First-principles data

BEEF-vdW run on LaCu3Ge (space group Cm) finished: D(E) averaged from about 0.2 eV below to about 0.2 eV above E_F = 0.607 states/eV per atom
B3LYP run on wolframite-type GaTaO4 (space group P2/c) (remark: without LO-TO splitting) finished: highest-frequency Γ mode without LO–TO splitting = 832 cm-1
HSE06 run on Cd1 Cs1 K1 O2 (space group C2/m) finished: electron band mass = 0.42 m_0
PBEsol run on TiRuNiAl (space group F-43m) finished: D(E) averaged from about 0.2 eV below to about 0.2 eV above E_F = 0.732 states/eV per atom, ⟨v_F⟩ = 3.312 10⁵ m/s, isotropic shear modulus μ (Hill approximation) = 62.26 GPa, Young's modulus (Voigt–Reuss–Hill average) = 169.4 GPa, elastic stiffness c11 = 237.8 GPa, elastic stiffness c12 = 185.3 GPa
optB88-vdW run on Hf3 N4 Ta1 (space group P4/mmm) finished: average volume per atom = 11.4 Å³/atom
PBEsol run on chalcopyrite ZnGeP2, +1% (110) biaxial strain, out-of-plane dimension fixed finished: strain-induced change in total energy = 2.466 meV/atom, avg. in-plane stress (+ = tension) = 1.964 GPa
r²SCAN run on Al1 Cd4 (space group Immm) (remark: without LO-TO splitting) finished: highest-frequency Γ mode without LO–TO splitting = 182 cm-1
r²SCAN run on Ca1 In1 Mg1 Zn3 (space group I4/mmm) finished: max. Γ phonon freq. (computed cell) = 215.1 cm-1